First-principles data

Sr4Cu2Al3 (C2/m), (010) surface, 8.0 Å film by GGA-PBEsol => average DOS within approximately ±0.2 eV of the Fermi level 0.708 states/eV per atom
IrRhZnSn (F4̄3m) by r2SCAN meta-GGA => average DOS within approximately ±0.2 eV of the Fermi level 0.513 states/eV per atom, Fermi-surface average of v_F 4.068 10⁵ m/s
CoPt (P4/nmm), (101) surface, 10.0 Å thick by HSE06 hybrid DFT (remark: doubtful: the cells may be in different spin or electronic states, so their differences needn't come from the stated change) => average DOS within approximately ±0.2 eV of the Fermi level 0.402 states/eV per atom, spin polarization ratio near the Fermi energy -18.63 %, maximum spin magnetic moment on a single atom 2.364 μ_B
BiSb₂Te₄ (R3̄m) by HSE06+D3(BJ) (remark: doubtful) => average DOS within approximately ±0.2 eV of the Fermi level 0.436 states/eV per atom
La2ZnSi (P21/m) by r²SCAN+SOC => average DOS within approximately ±0.2 eV of the Fermi level 0.744 states/eV per atom
FePt₂Ni, (100) film, ≈9-Å-thick layer by r2SCAN meta-GGA => average DOS within approximately ±0.2 eV of the Fermi level 0.804 states/eV per atom, spin polarization ratio near the Fermi energy -54.16 %, maximum spin magnetic moment on a single atom 3.461 μ_B
Sc4Ag2ZnGa (R-3m), (11-20) surface, 9.5 Å film by SOGGA => average DOS within approximately ±0.2 eV of the Fermi level 1.083 states/eV per atom
CeScSi (I4/mmm), (001) surface, 7.8 Å film by PBEsol+SOC => average DOS within approximately ±0.2 eV of the Fermi level 3.612 states/eV per atom, maximum spin magnetic moment on a single atom 0.913 μ_B, max. abs. orbital moment on a single atom 0.689 μ_B